{"formula": "a-Sb–Se–S (23 at.% Sb, 51 at.% Se and 26 at.% S)", "xc": "r2SCAN+rVV10", "mean coordination number (MCN)": 2.260, "energy of formation from the elements [eV/atom]": -0.060}
{"formula": "MgNb2O6", "sg": "Pbcn", "case": "Ti at the Nb position, in the growth environment that most promotes this defect", "xc": "r2SCAN with HSE06 band edges", "ΔEf(q = +3) with the Fermi energy at the VBM [eV]": -1.19, "ΔEf(q = +2) with the Fermi energy at the VBM [eV]": -0.43, "ΔEf(q = +1) with the Fermi energy at the VBM [eV]": 0.39, "ΔEf(q = 0) with the Fermi energy at the VBM [eV]": 1.98, "ΔEf(q = -1) with the Fermi energy at the VBM [eV]": 3.00}
{"formula": "IrCl6F2", "sg": "P2_1/c", "xc": "r2SCAN+rVV10", "absolute local spin moment on Ir including SOC [μ_B]": 0.27}
{"formula": "Ti3Pd4Sb4", "sg": "I-42m", "xc": "DFT-r2SCAN", "largest linear electro-optic coefficient [pm/V]": 0.04, "largest product of the cubed refractive index and the Pockels coefficient [pm/V]": 3.62, "maximum n³r/ε with ε along the applied field [pm/V]": 0.15}
{"formula": "MgNi4O5(O2)2", "sg": "P2/c", "xc": "r2SCAN+U shifted to the HSE06 gap", "optical constant n at 589 nm": 2.35}
{"formula": "Cd3ZnTe4", "sg": "I-42m", "xc": "r2SCAN+rVV10 and r2SCAN", "effective mass of the hole polaron [m_e]": 0.63}
{"formula": "NbNiP8", "sg": "P-31c", "xc": "DFT-r2SCAN", "formation energy relative to the convex hull [meV per atom]": 16}
{"formula": "Ir3Ga2S2", "sg": "R-3m", "xc": "DFT-r2SCAN", "EFG Vzz (Ir) [×10²¹ V/m²]": 3.16, "iridium electric field gradient (EFG) asymmetry parameter": 0.92, "magnitude of the Ir quadrupole coupling constant [MHz]": 62.4, "highest-frequency Ir NQR line [MHz]": 35.3}
{"formula": "SrAuGa6", "sg": "P4/mmm", "case": "197Au Mössbauer effect", "xc": "DFT-r2SCAN", "Mössbauer quadrupole splitting of gold [mm/s]": 0.89, "EFG Vzz (Au) [×10²¹ V/m²]": 8.41, "gold electric field gradient (EFG) asymmetry parameter": 0.00}
{"formula": "double perovskite Ca2MgWO6", "case": "W monovacancy, in the growth environment that most promotes this defect", "xc": "r2SCAN with HSE06 band edges", "ΔEf(q = -2) with the Fermi energy at the VBM [eV]": 13.02}
{"formula": "K3Na2AgF9", "sg": "C2/m", "xc": "DFT-r2SCAN", "Curie point Tc [K]": 8.9, "mean-field ordering temperature [K]": 11, "Curie–Weiss temperature [K]": 11, "total magnon bandwidth W_mag [meV]": 14}
{"formula": "K4AuO4", "sg": "I4/m", "case": "197Au Mössbauer spectrum", "xc": "DFT-r2SCAN", "Mössbauer quadrupole splitting of gold [mm/s]": 0.96, "EFG Vzz (Au) [×10²¹ V/m²]": 9.06, "gold electric field gradient (EFG) asymmetry parameter": 0.00}